Calculations on a pair of neutral P and Br atoms in vacuum (unrestricted formalism, lowest electronic state obtained) with scalar-relativistic LDA (remark: unlike r2SCAN's) yield a net number of unpaired spins (0.6 Å apart) of 2. Calculations on methanesulfonic acid adsorbed on bare (111) face of copper (A = 0.88 nm² per cell) with transition-state theory on r²SCAN+rVV10 yield a Arrhenius activation energy of molecular desorption (250 °C) of 0.64 eV, a log10 of the prefactor of molecular desorption in s⁻¹ (250 °C) of 16.6, a log10 of the rate constant of molecular desorption in s⁻¹ (150 °C) of 8.9, a log10 of the rate constant of molecular desorption in s⁻¹ (250 °C) of 10.4, a log10 of the rate constant of molecular desorption in s⁻¹ (350 °C) of 11.4 and a log10 of the rate constant of molecular desorption in s⁻¹ (450 °C) of 12.1. Calculations on a Si atom (bonded to 4 O at 1.59 to 1.64 Å; 3.5 Å from the defect's centre; 0.6 Å into the amorphous SiO2 from the interface) at interstitial H (charge +1; 0.4 Å into the orthorhombic Hf0.5Zr0.5O2 from the interface) in a stack of (100)-oriented orthorhombic Hf₀.₅Zr₀.₅O₂ on amorphous SiO₂ with PBEsol ΔSCF on HSE06 geometries (remark: atoms' shifts narrowly missed their lab check; one small model of the interface; the alloy is an ordered stand-in; the frozen core made Si's shifts 12% too large in test molecules) yield a core-level Si 2p binding-energy shift (relative to the same atom without the defect) of 0.19 eV, an initial-state part of the Si 2p shift (relative to the same atom without the defect) of 0.21 eV and a final-state (screening) part of the Si 2p shift (relative to the same atom without the defect) of -0.02 eV. Calculations on monoclinic P21/c ZrO₂ with 6.25% cation-site Ga doping and 1.56% of O sites vacant for charge compensation (coherent with the (001) plane of the polar phase at +2% biaxial strain, in its own most stable orientation, one SQS supercell (Zr₃₀Ga₂O₆₃)) with r²SCAN+rVV10 (remark: not checked against measurements) yield a shortest edge of the pseudocubic cell of 5.143 Å, a middle edge of the pseudocubic cell of 5.152 Å and a longest edge of the pseudocubic cell of 5.366 Å. With r²SCAN+rVV10, we obtain for the perovskite modification of DyAlO₃ (fully relaxed, space group Pnma) (remark: not checked against measurements) a mean bond length of Dy of 2.364 Å, a shortest bond of Dy of 2.244 Å, an effective coordination number of Dy of 7.5, a largest displacement of Dy from its ideal site of 0.28 Å, a mean bond length of Al of 1.901 Å and a shortest bond of Al of 1.894 Å. Calculations on a C substitutional on W (C(W)) in 2H-WSe₂ (space group #194) with HSE06 (remark: a charge may not be stable) yield a transition level above valence band (+1/0) of 0.03 eV, a transition level below conduction band (+1/0) of 1.48 eV, a transition level above valence band (-1/-2) of 1.22 eV and a transition level below conduction band (-1/-2) of 0.29 eV. Calculations on the reaction Mo((CH3)3CN)2(N(CH3)2)2(g) + 4 Si2Cl6(g) → MoSi2(s) + 6 SiCl4(g) + 2 CH3C(CH2)CH3(g) + 4 HCN(g) + 5 H2(g) with rev-vdW-DF2 (remark: this method missed its lab check, putting depositions too far uphill) yield an electronic reaction energy of 7.15 eV, a reaction free energy with each gas at 1 bar (200 °C) of -2.19 eV, a reaction free energy with each gas at 1 bar (300 °C) of -3.80 eV and a reaction free energy with each gas at 1 bar (400 °C) of -5.41 eV. With r²SCAN+rVV10, we obtain for the etch step (*N)SiF3 + HF(g) + H2O(g) → *NH + H2O(g) + SiF4(g) (HF breaking the last Si-N back bond, with H2O as the proton's relay; once the site has reacted with 2 HF; the site also has a dative bond to *NH2) on Si₃N₄ (amorphous, surface NH₂: 4.3 nm⁻², surface NH: 4.3 nm⁻²) (silicon atom with starting bonds of 1.61, 1.61 and 1.63 Å to fluorine and 1.72 and 2.15 Å to nitrogen, losing the 1.72 Å bond, 1.16 nm² simulation cell) (remark: its edge-sharing tetrahedra may be unusually reactive; one patch of a glass that a learned potential made; one site of one small amorphous model; the surface is metastable, as it has a lower form) a highest occupied level of the slab (after the step, with any gaseous product gone, relative to vacuum) of -4.64 eV, a lowest unoccupied level of the slab (after the step, with any gaseous product gone, relative to vacuum) of -0.78 eV and a change in the cell's outward dipole (after the step, with any gaseous product gone, from the surface before the step) of 0.18 e Å. Calculations on the reaction TiCl4 → TiCl3* + Cl* at a full inhibitor layer of bis(dimethylamino)dimethylsilane (bound by SiMe2(NMe2)2 → SiC6H17N2* + ½ H2; 1.9 per nm²) on bare (0001) face of ruthenium (A = 1.57 nm² per cell) with r²SCAN+rVV10 (remark: the inhibitors move aside, over an unknown barrier) yield a reacting Ti-Cl distance at the transition state of 2.98 Å and a reacting Cl-Ru distance at the transition state of 2.82 Å. Calculations on an As substitutional on Sc (As(Sc)) in ordered Sc₀.₁₂₅Al₀.₈₇₅N (space group #8) (atomically ordered alloy) with HSE06 (remark: the host's gap may be too narrow) yield a transition level above valence band (+2/0) of 3.53 eV, a transition level below conduction band (+2/0) of 1.84 eV, a transition level above valence band (0/-2) of 4.77 eV and a transition level below conduction band (0/-2) of 0.61 eV. Calculations on the removal of one surface atom as PF3(g) on initially clean InP(110) after adsorption of 12.2 F atoms per nm² (surface area of 1.47 nm² per cell) with r²SCAN+rVV10 (remark: not checked against measurements; a rebuilt layer, which a real surface needn't reach; an upper bound) yield a removal energy (at the easiest site found, with any ligands taken from the surface) of 2.22 eV. With PBEsol on HSE06 geometries, we obtain for a Mg substitutional on Sn (Mg(Sn)) in rutile SnO₂ (space group #136) (charge -1, spin 1/2, about Cs symmetry, nucleus: Mg with 6 O at 2.02 to 2.20 Å, part of the defect, 2.2 Å from the atom with the most spin) a quadrupole coupling eQVzz/h of ²⁵Mg of 3.86 MHz and a net spin on the atom (in its Voronoi cell) of -0.004 electrons.